Calculated properties

crystal	system	theory	remark	¹⁷O isotropic hyperfine coupling constant [MHz]	principal ¹⁷O hyperfine coupling constant of smallest magnitude [MHz]	intermediate-magnitude ¹⁷O A-tensor principal component [MHz]	¹⁷O hyperfine coupling A$_{zz}$ (largest-magnitude principal value) [MHz]
amorphous InGaZnO$_{4}$	O atom (neighbours Ga at 1.77 Å (which has 3 O), Ga at 1.88 Å (5 O), Zn at 2.00 Å (4 O); 3.02 Å from the defect) at an O vacancy (charge +1; the missing O was bonded to 2 Ga and 1 Zn; nearest metals Ga at 1.8 Å, Ga at 1.8 Å, Zn at 2.4 Å, Ga at 3.9 Å and In at 3.9 Å)	r2SCAN	not checked against measurements; a learned potential made the glass; this form is never the stable one in HSE06	-26.0	-12.8	-13.1	-52.1